Computed values

Cu₃Au₄Ga₂ intermetallic [C2/m] was studied in r2SCAN, where its orbital-resolved DOS at E_F for Cu 3d (eV⁻¹ per Cu atom) equals 0.10, its orbital-resolved DOS at E_F for Au 5d (eV⁻¹ per Au atom) equals 0.10, its orbital-resolved DOS at E_F for Ga 4s (eV⁻¹ per Ga atom) equals 0.14 and its orbital-resolved DOS at E_F for Ga 4p (eV⁻¹ per Ga atom) equals 0.41.

Within r2SCAN, magnesium nickel phosphide (MgNi₂P) [Pnma] is found to have an orbital-resolved DOS at E_F for Ni 3d (eV⁻¹ per Ni atom) of 0.42 and an orbital-resolved DOS at E_F for P 3p (eV⁻¹ per P atom) of 0.30.

Within r2SCAN, Sc₅Zn intermetallic [C2/m] is found to have an orbital-resolved DOS at E_F for Sc 3d (eV⁻¹ per Sc atom) of 0.98 and an orbital-resolved DOS at E_F for Zn 3d (eV⁻¹ per Zn atom) of 0.019.

Within r2SCAN, Sc₃Pt₄Ga₄ intermetallic [Immm] is found to have an orbital-resolved DOS at E_F for Sc 3d (eV⁻¹ per Sc atom) of 0.93, an orbital-resolved DOS at E_F for Pt 5d (eV⁻¹ per Pt atom) of 0.19, an orbital-resolved DOS at E_F for Ga 4s (eV⁻¹ per Ga atom) of 0.046 and an orbital-resolved DOS at E_F for Ga 4p (eV⁻¹ per Ga atom) of 0.43.

Within r2SCAN, CaCu₃Ga₄ intermetallic [P4/mmm] is found to have an orbital-resolved DOS at E_F for Ca 3d (eV⁻¹ per Ca atom) of 0.38, an orbital-resolved DOS at E_F for Cu 3d (eV⁻¹ per Cu atom) of 0.097, an orbital-resolved DOS at E_F for Ga 4s (eV⁻¹ per Ga atom) of 0.061 and an orbital-resolved DOS at E_F for Ga 4p (eV⁻¹ per Ga atom) of 0.37.

Within r2SCAN+rVV10, yttrium tin selenide (Y₅SnSe₅) [C2/m] is found to have an orbital-resolved DOS at E_F for Y 4d (eV⁻¹ per Y atom) of 0.36, an orbital-resolved DOS at E_F for Sn 5s (eV⁻¹ per Sn atom) of 0.001, an orbital-resolved DOS at E_F for Sn 5p (eV⁻¹ per Sn atom) of 0.096 and an orbital-resolved DOS at E_F for Se 4p (eV⁻¹ per Se atom) of 0.036.

MgHfAuZn intermetallic [F-43m] was studied in r2SCAN, where its orbital-resolved DOS at E_F for Hf 5d (eV⁻¹ per Hf atom) equals 0.73, its orbital-resolved DOS at E_F for Au 5d (eV⁻¹ per Au atom) equals 0.11 and its orbital-resolved DOS at E_F for Zn 3d (eV⁻¹ per Zn atom) equals 0.009.

bismuth iridium oxide (Bi₃IrO₇) [P-1] was studied in r2SCAN, where its orbital-resolved DOS at E_F for Bi 6s (eV⁻¹ per Bi atom) equals 0.022, its orbital-resolved DOS at E_F for Bi 6p (eV⁻¹ per Bi atom) equals 0.024, its orbital-resolved DOS at E_F for Ir 5d (eV⁻¹ per Ir atom) equals 0.43 and its orbital-resolved DOS at E_F for O 2p (eV⁻¹ per O atom) equals 0.071.

scandium manganese copper carbide (Sc₂Mn₄Cu₃C₃) [C2/c] was studied in r2SCAN, where its orbital-resolved DOS at E_F for Sc 3d (eV⁻¹ per Sc atom) equals 0.57, its orbital-resolved DOS at E_F for Mn 3d (eV⁻¹ per Mn atom) equals 0.74, its orbital-resolved DOS at E_F for Cu 3d (eV⁻¹ per Cu atom) equals 0.15 and its orbital-resolved DOS at E_F for C 2p (eV⁻¹ per C atom) equals 0.10.

Bi₂SbAs [R-3m] was studied in r2SCAN+rVV10, where its orbital-resolved DOS at E_F for Bi 6s (eV⁻¹ per Bi atom) equals 0.022, its orbital-resolved DOS at E_F for Bi 6p (eV⁻¹ per Bi atom) equals 0.047, its orbital-resolved DOS at E_F for Sb 5s (eV⁻¹ per Sb atom) equals 0.004, its orbital-resolved DOS at E_F for Sb 5p (eV⁻¹ per Sb atom) equals 0.18, its orbital-resolved DOS at E_F for As 4s (eV⁻¹ per As atom) equals 0.004 and its orbital-resolved DOS at E_F for As 4p (eV⁻¹ per As atom) equals 0.18.

ScRuPtIn intermetallic [F-43m] was studied in r2SCAN, where its orbital-resolved DOS at E_F for Sc 3d (eV⁻¹ per Sc atom) equals 0.12, its orbital-resolved DOS at E_F for Ru 4d (eV⁻¹ per Ru atom) equals 0.23, its orbital-resolved DOS at E_F for Pt 5d (eV⁻¹ per Pt atom) equals 0.079, its orbital-resolved DOS at E_F for In 5s (eV⁻¹ per In atom) equals 0.002 and its orbital-resolved DOS at E_F for In 5p (eV⁻¹ per In atom) equals 0.086.

Sc₄Pd₁₅Bi intermetallic [P4/mmm] was studied in r2SCAN, where its orbital-resolved DOS at E_F for Sc 3d (eV⁻¹ per Sc atom) equals 0.31, its orbital-resolved DOS at E_F for Pd 4d (eV⁻¹ per Pd atom) equals 0.35, its orbital-resolved DOS at E_F for Bi 6s (eV⁻¹ per Bi atom) equals 0.019 and its orbital-resolved DOS at E_F for Bi 6p (eV⁻¹ per Bi atom) equals 0.32.

Pd₃Ag₂Au₄ intermetallic [C2/m] was studied in r2SCAN, where its orbital-resolved DOS at E_F for Pd 4d (eV⁻¹ per Pd atom) equals 0.35, its orbital-resolved DOS at E_F for Ag 4d (eV⁻¹ per Ag atom) equals 0.041 and its orbital-resolved DOS at E_F for Au 5d (eV⁻¹ per Au atom) equals 0.078.

Within r2SCAN, Sr₂RhCu₃Ga₄ intermetallic [P-4m2] is found to have an orbital-resolved DOS at E_F for Sr 4d (eV⁻¹ per Sr atom) of 0.44, an orbital-resolved DOS at E_F for Rh 4d (eV⁻¹ per Rh atom) of 0.68, an orbital-resolved DOS at E_F for Cu 3d (eV⁻¹ per Cu atom) of 0.12, an orbital-resolved DOS at E_F for Ga 4s (eV⁻¹ per Ga atom) of 0.046 and an orbital-resolved DOS at E_F for Ga 4p (eV⁻¹ per Ga atom) of 0.53.

Within r2SCAN, MgZrPt4Zn2 [P4/mmm] is found to have an orbital-resolved DOS at E_F for Zr 4d (eV⁻¹ per Zr atom) of 0.59, an orbital-resolved DOS at E_F for Pt 5d (eV⁻¹ per Pt atom) of 0.16 and an orbital-resolved DOS at E_F for Zn 3d (eV⁻¹ per Zn atom) of 0.005.

Within r2SCAN+rVV10, BaIn₆Bi₄ intermetallic [P-6m2] is found to have an orbital-resolved DOS at E_F for Ba 5d (eV⁻¹ per Ba atom) of 0.24, an orbital-resolved DOS at E_F for In 5s (eV⁻¹ per In atom) of 0.13, an orbital-resolved DOS at E_F for In 5p (eV⁻¹ per In atom) of 0.17, an orbital-resolved DOS at E_F for Bi 6s (eV⁻¹ per Bi atom) of 0.035 and an orbital-resolved DOS at E_F for Bi 6p (eV⁻¹ per Bi atom) of 0.31.

Within r2SCAN, Ni2RhSi2 [C2/m] is found to have an orbital-resolved DOS at E_F for Ni 3d (eV⁻¹ per Ni atom) of 0.35, an orbital-resolved DOS at E_F for Rh 4d (eV⁻¹ per Rh atom) of 0.61 and an orbital-resolved DOS at E_F for Si 3p (eV⁻¹ per Si atom) of 0.21.

Within r2SCAN, Ca₂Au₃Sn intermetallic [Fmmm] is found to have an orbital-resolved DOS at E_F for Ca 3d (eV⁻¹ per Ca atom) of 0.22, an orbital-resolved DOS at E_F for Au 5d (eV⁻¹ per Au atom) of 0.058, an orbital-resolved DOS at E_F for Sn 5s (eV⁻¹ per Sn atom) of 0.037 and an orbital-resolved DOS at E_F for Sn 5p (eV⁻¹ per Sn atom) of 0.56.

Within r2SCAN, Pt₃Sn₄ intermetallic [R-3m] is found to have an orbital-resolved DOS at E_F for Pt 5d (eV⁻¹ per Pt atom) of 0.20, an orbital-resolved DOS at E_F for Sn 5s (eV⁻¹ per Sn atom) of 0.078 and an orbital-resolved DOS at E_F for Sn 5p (eV⁻¹ per Sn atom) of 0.27.

Zr₄CrBi₂ intermetallic [I4/mcm] was studied in r2SCAN, where its orbital-resolved DOS at E_F for Zr 4d (eV⁻¹ per Zr atom) equals 0.23, its orbital-resolved DOS at E_F for Cr 3d (eV⁻¹ per Cr atom) equals 0.079, its orbital-resolved DOS at E_F for Bi 6s (eV⁻¹ per Bi atom) equals 0.003 and its orbital-resolved DOS at E_F for Bi 6p (eV⁻¹ per Bi atom) equals 0.073.

SrRh₂Al₅ intermetallic [Immm] was studied in r2SCAN, where its orbital-resolved DOS at E_F for Sr 4d (eV⁻¹ per Sr atom) equals 0.39, its orbital-resolved DOS at E_F for Rh 4d (eV⁻¹ per Rh atom) equals 0.41 and its orbital-resolved DOS at E_F for Al 3p (eV⁻¹ per Al atom) equals 0.36.

W₁₃Mn₃ intermetallic [Amm2] was studied in r2SCAN, where its orbital-resolved DOS at E_F for W 5d (eV⁻¹ per W atom) equals 0.35 and its orbital-resolved DOS at E_F for Mn 3d (eV⁻¹ per Mn atom) equals 0.53.

Within r2SCAN, Ca₂Pt₄Ga₃ intermetallic [Cmce] is found to have an orbital-resolved DOS at E_F for Ca 3d (eV⁻¹ per Ca atom) of 0.24, an orbital-resolved DOS at E_F for Pt 5d (eV⁻¹ per Pt atom) of 0.19, an orbital-resolved DOS at E_F for Ga 4s (eV⁻¹ per Ga atom) of 0.066 and an orbital-resolved DOS at E_F for Ga 4p (eV⁻¹ per Ga atom) of 0.34.

Within r2SCAN+rVV10, Y6InSe5 [C2/m] is found to have an orbital-resolved DOS at E_F for Y 4d (eV⁻¹ per Y atom) of 0.59, an orbital-resolved DOS at E_F for In 5s (eV⁻¹ per In atom) of 0.004, an orbital-resolved DOS at E_F for In 5p (eV⁻¹ per In atom) of 0.31 and an orbital-resolved DOS at E_F for Se 4p (eV⁻¹ per Se atom) of 0.070.